Simulation summary

HSE06 gives EuAg₂SnSe₄ (I222) a calculated direct gap E_g^dir of 0.51 eV. r2SCAN+rVV10 gives Rb₂Cu₂HfSe₄ (C2/m) an average volume per atom of 24.0 Å³/atom. r2SCAN+rVV10 predicts that C4H7N8NaO3 (P-1) has an average Bader charge of Na of 0.89 e, an average Bader charge of C of 0.90 e, an average Bader charge of O of -1.26 e, an average Bader charge of N of -0.59 e and an average Bader charge of H of 0.57 e. r2SCAN predicts that Sr₃Rh₄Cu₂ (C2/m) has an orbital-resolved DOS at E_F for Sr 4d (eV⁻¹ per Sr atom) of 0.18, an orbital-resolved DOS at E_F for Rh 4d (eV⁻¹ per Rh atom) of 0.75 and an orbital-resolved DOS at E_F for Cu 3d (eV⁻¹ per Cu atom) of 0.15. r2SCAN gives alpha-copper(II) niobate a bulk modulus K of 120 GPa. r2SCAN predicts that CoNi6Rh (P4/mmm) has a small-sphere absorption in water over the 400–700 nm range of 12 μm²/μm³ and a small-sphere absorption in water over the 700–1350 nm range of 3.3 μm²/μm³. r2SCAN predicts that BaGa₂Ge₂ (P-3m1) has a λ at the reflectance dip of 620 nm and a reflectance at the dip of 42 %. r2SCAN+rVV10 predicts that RbHf₂Br₉ (P2/c) has an elastic stiffness constant C46 of 0.3 GPa.